Simulation summary

gaseous TeO3 (name: tellurium trioxide) was studied in B2GP-PLYP-D3(BJ)//ωB97X-D3(BJ) (remark: not checked against measurements), where its vertical ionization energy equals 12.48 eV, its adiabatic ionization energy equals 12.03 eV, its vertical electron affinity equals 2.39 eV and its anion vertical detachment energy equals 5.07 eV.
F in an interstitial position complexed with a N-for-O substitution in α-quartz O₂Si (charge state -1, C1 symmetry) was studied in HSE06 at r²SCAN's lattice, where its mean distance from N to 2 Si neighbours (for the defect's N) equals 1.712 Å and its bond length F-Si (at the defect) equals 1.715 Å.
A S-for-O substitution in MgO (space group Fm3̄m, #225) (net magnetization 0 μB (q = +2), 1 μB (q = +1)) was studied in HISS (remark: this method missed its lab check), where its transition level above valence band (+2/+1) equals 1.13 eV and its transition level below conduction band (+2/+1) equals 6.68 eV.
Within r²SCAN+rVV10 with HSE06 band edges, a Cr-for-Bi substitution in α-Bi₂Te₃ (remark: a charge may not be stable; this method missed its lab check) is found to have a highest stable charge of 0.00 e and a lowest stable charge of -1 e.
the reaction Ti(N(CH3)2)2Cl* + AlH(CH3)2Cl* → TiH(N(CH3)2)2Cl* + Al(CH3)2Cl* on Al-terminated γ-TiAl(110) was studied in rev-vdW-DF2 (remark: this method missed its lab check; a bond is so stretched that an adsorbate may be little more than its pieces; the barrier may be far too high, as the path may not begin at the reactant's lowest pose), where its activation barrier from the separately adsorbed reactants equals 0.84 eV.
An O atom (bonded to O, and to Ir of the surface) of intact adsorbed O3 on 0.25 ML O(fcc)/Ir(111)-(2×2) (adsorption density 0.98 nm⁻²) was studied in r²SCAN ΔSCF on r²SCAN+rVV10 geometries (remark: not checked against measurements; at best metastable, as a reacted form is lower), where its core-level O 1s binding-energy shift (relative to O bonded to O in gaseous O3, after adding the adsorbate-free surface's work function) equals -5.37 eV, its initial-state part of the O 1s shift (relative to O bonded to O in gaseous O3, after adding the adsorbate-free surface's work function) equals -0.38 eV and its final-state (screening) part of the O 1s shift (relative to O bonded to O in gaseous O3, after adding the adsorbate-free surface's work function) equals -4.99 eV.
Within r²SCAN+rVV10 on rescaled rev-vdW-DF2 geometries, a single W_Si defect 1.4 Å beneath the Si-terminated NiSi₂(111) surface (remark: the same calculation in rev-vdW-DF2 missed its lab check on pure metals) is found to have a substitution energy (W taken from solid W, Si returned to solid Si) of 1.97 eV and a segregation energy (from the like site 4.6 Å deep, negative if this site is favored) of 0.14 eV.
Within harmonic transition-state theory on optB88-vdW//rev-vdW-DF2, H₂O* dissociation into OH* and H* on Al-terminated RuAl(100) with 20.5 preadsorbed O atoms per nm² (cell cross-section 1.07 nm^2) (remark: the same calculation in rev-vdW-DF2 missed its lab check on clean surfaces' barriers; the layer has a lower arrangement that the search missed; the barrier may be too high, as the path starts above the reactants' lowest state; the surface itself rearranges; the layer rearranges into a higher form than its reference, and a lower one may exist; may include a further rebuilding of the surface) is found to have a log10 of the reaction probability per collision from the gas (300 °C, if the layer doesn't block it) of -9.8.